We ran LDA on r2SCAN+rVV10 geometries on a free-standing (111) slab of monoclinic (P21/c) HfO2 with 5 cation layers (2 × (O → NH) per face per cell, cell area 49 Å²) (remark: not checked against measurements; sensitive to the arrangement of H) and found that its absolute vacuum-level difference between the two surfaces is 0.00 eV. We ran PBEsol on r2SCAN+rVV10 geometries on a free-standing (111) film of 5 cation layers cut from non-polar orthorhombic (Pbcn) ZrO2 (indexed on a 5.0 × 5.6 × 5.2 Å cell, with 2 H2O taken up on each face per 48 Å² cell) (remark: not checked against measurements; the Pbcn crystal isn't quite a minimum; it may have no barrier to the lower form; sensitive to the arrangement of H; only metastable) and found that its absolute vacuum-level difference between the two surfaces is 0.00 eV. We ran PBEsol on r2SCAN+rVV10 geometries on a free-standing slab model of the anatase (I41/amd) TiO2 (101) surface containing 4 cation layers ((2×1) surface cell of 39 Å², 2 HF adsorbed per side) (remark: not checked against measurements; sensitive to the arrangement of H) and found that its absolute vacuum-level difference between the two surfaces is 0.00 eV. When a free-standing (101) slab of tetragonal (P42/nmc) Hf0.5Zr0.5O2 with 8 cation layers (Miller indices referred to a 3.6 × 3.6 × 5.2 Å cell, alternating Hf and Zr planes, 4 H2O adsorbed per 45 Å² cell on each surface) is calculated with LDA on r2SCAN+rVV10 geometries (remark: not checked against measurements; sensitive to the arrangement of H), the absolute vacuum-level difference between the two surfaces is 0.02 eV. We ran r2SCAN+rVV10 on a free-standing (001) nanosheet of β-Ga2O3 (C2/m) containing 6 layers of cations (indexed with a = 12.2 Å, b = 3.0 Å, c = 5.8 Å, (2×1) slab, each surface with 4 adsorbed HF per 37 Å²) (remark: not checked against measurements; some molecules are loosely bound and turn easily; sensitive to the arrangement of H) and found that its absolute vacuum-level difference between the two surfaces is 0.01 eV and its ionization potential change ΔI compared with the bare slab (bulk valence band top to vacuum level, both faces averaged) is -0.21 eV. We ran PBEsol on r2SCAN+rVV10 geometries on an unsupported monoclinic θ-Al2O3(100) film (C2/m, 6 cation layers) (indexed with a = 11.8 Å, b = 2.9 Å, c = 5.6 Å, (2×1) slab, each surface with 1 adsorbed NH3 per 33 Å²) (remark: not checked against measurements; sensitive to the arrangement of H) and found that its absolute vacuum-level difference between the two surfaces is 0.00 eV. When an unsupported (111) thin film of fluorite-structured CeO2 (Fm-3m) with 5 cation layers (H2O adsorbed on both faces, 7 per 51 Å² on each) is calculated with r2SCAN on r2SCAN+rVV10 geometries (remark: not checked against measurements; some molecules are loosely bound and turn easily; sensitive to the arrangement of H), the absolute vacuum-level difference between the two surfaces is 0.00 eV. When a free-standing wurtzite (P6_3mc) GaN(11-20) slab with 10 cation layers (HF adsorbed on both faces, 1 per 29 Å² on each) is calculated with r2SCAN on r2SCAN+rVV10 geometries (remark: not checked against measurements; sensitive to the arrangement of H), the absolute vacuum-level difference between the two surfaces is 0.00 eV.